Simulation summary

## W2P in P4/nmm, #129, no spin
DFT-PBE results
formation energy: -0.15 eV per atom

## TlMnCl3 in R-3c, #167
r2SCAN+U results
formation energy: -1.47 eV per atom

## CsCuCoF6 in P21
r2SCAN+rVV10 results
formation energy: -2.36 eV per atom

## WCrSi in Cmcm, #63, no spin
DFT-r2SCAN results
formation energy: -0.16 eV per atom

## KInSiS4 in I-4, #82
DFT-r2SCAN results
formation energy: -0.97 eV per atom

## LaMn2Ga2 in I4/mmm, #139
DFT-r2SCAN results
formation energy: -0.37 eV per atom

## CuCr2O4 in I41md
DFT-r2SCAN results
formation energy: -1.95 eV per atom
observed: CuCr2O4 (tetragonal, I41/amd): formation enthalpy -1.9149 eV/atom (298 K)

## La5CoGe3 in P63/mcm
DFT-r2SCAN results
formation energy: -0.62 eV per atom

## Hf8MnPd3 in P4/mmm
DFT-r2SCAN results
formation energy: -0.38 eV per atom

## Rb3GdI6 in P21/c
DFT-PBE results
formation energy: -1.50 eV per atom

## YbMgGe in P-62m, #189
DFT-r2SCAN results
formation energy: -0.67 eV per atom

## GeHCl3 in P21/c
r2SCAN+D4 results
formation energy: -0.85 eV per atom

## Heusler Ni2ZrSn
DFT-PBE results
formation energy: -0.50 eV per atom

## Ti7Ta2C6 in R-3, #148
DFT-r2SCAN results
formation energy: -0.82 eV per atom

## CrReO5 in P4/n
DFT-r2SCAN results
formation energy: -1.77 eV per atom

## KFeBr3 in Pnma, #62
r2SCAN+U+rVV10 results
formation energy: -1.32 eV per atom

## As2Te in P-3m1
r2SCAN+rVV10 results
formation energy: 0.08 eV per atom

## PdCl2 in C2/m, #12
r2SCAN+rVV10 results
formation energy: -0.67 eV per atom
observed: PdCl2 (phase not stated): formation enthalpy -45.4 kcal/mol (298 K)

## CsI in P-6m2, #187
DFT-HSE06 results
formation energy: -1.67 eV per atom
observed: CsI (B2, Pm-3m): formation enthalpy -346.6 kJ/mol (298.15 K)

## BiTaO4 in I41/amd
DFT-r2SCAN results
formation energy: -2.24 eV per atom

## Y6Rh2Sn in Immm, no spin
DFT-r2SCAN results
formation energy: -0.68 eV per atom

## AgCoF5 in C2/c
r2SCAN+rVV10 results
formation energy: -1.81 eV per atom

## ZnHfNb2N4 in Pnnm, #58
DFT-r2SCAN results
formation energy: -1.26 eV per atom

## Lu4O5F2 in R-3m, #166
DFT-HSE06 results
formation energy: -3.77 eV per atom

## ScTiC2 in R-3m, #166
DFT-PBE results
formation energy: -0.50 eV per atom

## KMgCl3 in Pm-3m
DFT-r2SCAN results
formation energy: -2.20 eV per atom

## HfTe3 in P21/m, #11
rev-vdW-DF2 results
formation energy: -0.62 eV per atom

## Li2TeCl6 in P-31m
DFT-r2SCAN results
formation energy: -1.27 eV per atom

## RhAsTe in Pmn21, #31
r2SCAN+rVV10 results
formation energy: -0.54 eV per atom

## NbBe2 in P63/mmc, #194
DFT-r2SCAN results
formation energy: -0.22 eV per atom
observed: NbBe2 (Fd-3m): formation enthalpy -14.6 kcal/mol, or -0.211 eV/atom (298 K)

## LiLuS2 in R-3m, #166
DFT-PBE results
formation energy: -1.84 eV per atom

## GaP in I-43d, #220
DFT-HSE06 results
formation energy: -0.27 eV per atom
observed: GaP (F-43m): formation enthalpy -103.8 kJ/mol (from red phosphorus)